Calculated properties

crystal  space group  method  result
Ti₃IrO  Cmcm, orthorhombic  a learned potential, quasi-harmonic to first order, on a structure that the potential relaxed and DFT didn't  mean linear thermal expansion at 300 K by a learned potential 7.4 10⁻⁶/K; mean linear thermal expansion from 300 to 1000 K by a learned potential 8.2 10⁻⁶/K; mean Grüneisen parameter at 300 K by a learned potential 1.66; thermal pressure coefficient at 300 K by a learned potential 4.44 MPa/K; thermal expansion along a at 300 K by a learned potential 7.0 10⁻⁶/K; thermal expansion along b at 300 K by a learned potential 7.1 10⁻⁶/K
Al2GeTe  I-42d  a learned potential, quasi-harmonic to first order, on a structure that the potential relaxed and DFT didn't  mean linear thermal expansion at 300 K by a learned potential 5.2 10⁻⁶/K; mean linear thermal expansion from 300 to 1000 K by a learned potential 5.9 10⁻⁶/K; mean Grüneisen parameter at 300 K by a learned potential 0.64; thermal pressure coefficient at 300 K by a learned potential 0.90 MPa/K; thermal expansion along a at 300 K by a learned potential 5.6 10⁻⁶/K; thermal expansion along b at 300 K by a learned potential 5.6 10⁻⁶/K
ScNiSi  Pnma, orthorhombic  a learned potential, quasi-harmonic to first order, on a structure that the potential relaxed and DFT didn't  mean linear thermal expansion at 300 K by a learned potential 9.9 10⁻⁶/K; mean linear thermal expansion from 300 to 1000 K by a learned potential 10.8 10⁻⁶/K; mean Grüneisen parameter at 300 K by a learned potential 1.63; thermal pressure coefficient at 300 K by a learned potential 4.09 MPa/K; thermal expansion along a at 300 K by a learned potential 12.3 10⁻⁶/K; thermal expansion along b at 300 K by a learned potential 9.4 10⁻⁶/K
cobalt orthoarsenate  P2₁/c, monoclinic  a learned potential, quasi-harmonic to first order, on a structure that the potential relaxed and DFT didn't  mean linear thermal expansion at 300 K by a learned potential 7.7 10⁻⁶/K; mean linear thermal expansion from 300 to 1000 K by a learned potential 9.1 10⁻⁶/K; mean Grüneisen parameter at 300 K by a learned potential 1.07; thermal pressure coefficient at 300 K by a learned potential 2.93 MPa/K
Ni₂Co(PO₄)₂  P2₁, monoclinic  a learned potential, quasi-harmonic to first order, on a structure that the potential relaxed and DFT didn't  mean linear thermal expansion at 300 K by a learned potential 7.7 10⁻⁶/K; mean linear thermal expansion from 300 to 1000 K by a learned potential 9.2 10⁻⁶/K; mean Grüneisen parameter at 300 K by a learned potential 0.97; thermal pressure coefficient at 300 K by a learned potential 2.48 MPa/K
ThCr2Si2-type ScCo₂Si₂  -  a learned potential, quasi-harmonic to first order, on a structure that the potential relaxed and DFT didn't  mean linear thermal expansion at 300 K by a learned potential 8.1 10⁻⁶/K; mean linear thermal expansion from 300 to 1000 K by a learned potential 9.1 10⁻⁶/K; mean Grüneisen parameter at 300 K by a learned potential 1.48; thermal pressure coefficient at 300 K by a learned potential 3.85 MPa/K; thermal expansion along a at 300 K by a learned potential 9.0 10⁻⁶/K; thermal expansion along b at 300 K by a learned potential 9.0 10⁻⁶/K
Li₂RhGa  F-43m, cubic  a learned potential, quasi-harmonic to first order, on a structure that the potential relaxed and DFT didn't  mean linear thermal expansion at 300 K by a learned potential 15.2 10⁻⁶/K; mean linear thermal expansion from 300 to 1000 K by a learned potential 16.8 10⁻⁶/K; mean Grüneisen parameter at 300 K by a learned potential 1.42; thermal pressure coefficient at 300 K by a learned potential 3.86 MPa/K; thermal expansion along a at 300 K by a learned potential 15.2 10⁻⁶/K; thermal expansion along b at 300 K by a learned potential 15.2 10⁻⁶/K
LiNbO3-type magnesium metastannate  -  a learned potential, quasi-harmonic to first order, on a structure that the potential relaxed and DFT didn't  mean linear thermal expansion at 300 K by a learned potential 6.4 10⁻⁶/K; mean linear thermal expansion from 300 to 1000 K by a learned potential 8.2 10⁻⁶/K; mean Grüneisen parameter at 300 K by a learned potential 1.25; thermal pressure coefficient at 300 K by a learned potential 3.48 MPa/K; thermal expansion along a at 300 K by a learned potential 6.6 10⁻⁶/K; thermal expansion along b at 300 K by a learned potential 6.6 10⁻⁶/K
sulvanite copper niobium sulfide  -  a learned potential, quasi-harmonic to first order, on a structure that the potential relaxed and DFT didn't  mean linear thermal expansion at 300 K by a learned potential 13.1 10⁻⁶/K; mean linear thermal expansion from 300 to 1000 K by a learned potential 14.0 10⁻⁶/K; mean Grüneisen parameter at 300 K by a learned potential 0.88; thermal pressure coefficient at 300 K by a learned potential 1.58 MPa/K; thermal expansion along a at 300 K by a learned potential 13.1 10⁻⁶/K; thermal expansion along b at 300 K by a learned potential 13.1 10⁻⁶/K